formula & space group & system & theory & remark & result \\
\hline
Ga5AlN3P3 & P3m1 & point defect V_{Ga}^{0} (site 5 of 5), 48-atom supercell & GGA-PBEsol & doubtful & total spin moment per cell 0.949 μB \\
ordered Sc0.75Al0.25N & Cmmm & point defect V_{Al}^{0}, 32-atom supercell & AM05 & doubtful: the moment doesn't fit the electron count, so bands are partly filled on this k-mesh & total spin moment per cell 0.787 μB; largest local spin magnetic moment μ_spin 0.106 μB \\
TiSiC2 & Cm & point defect As_{C} (site 8 of 8), substitution level 1/24 & GGA-PBEsol & - & total spin moment per cell 0.999 μB; largest local spin magnetic moment μ_spin 0.106 μB \\
CuPt-ordered GaP0.5As0.5 & R3m & point defect V_{As}^{0}, 28-atom supercell & WC & doubtful & total spin moment per cell 0.000 μB; largest local spin magnetic moment μ_spin 0.000 μB \\